When the 4H polytype of SiC (P6₃mc) in which thallium occupies 1.56% of the carbon sites (7.6×10²⁰ dopants per cm³) (periodic neutral impurity centers of 3m symmetry, hexagonal site with a first shell of 4 Si, pristine r2SCAN lattice vectors, non-SOC calculation) is calculated with TASK on r2SCAN geometries (remark: not checked against measurements; another form is close in energy, and other methods may prefer it), the calculated average majority-spin Tl p-level energy in the gap above the valence-band edge is 1.46 eV, the calculated bottom of the majority-spin Tl p level in the gap above the valence band edge is 1.26 eV, the calculated top of the spin-majority Tl p states within the gap relative to the valence band maximum is 1.78 eV, the in-gap Tl p-level filling (majority spin) is 100 % and the Tl character of the majority-spin Tl p level in the band gap is 32 %.